C8H8FNO2 (space group P2_1/c) / r2SCAN+rVV10 / energy offset between the first and second valence bands 0.00 eV
K2AuH (space group Cmcm) / r2SCAN+rVV10 / energy offset between the first and second valence bands 1.49 eV
Cs4SrF6 (space group R-3c) / r²SCAN / energy offset between the first and second valence bands 0.00 eV
K3Bi3ZrS8 (space group R-3m) / r2SCAN+rVV10 / energy offset between the first and second valence bands 0.00 eV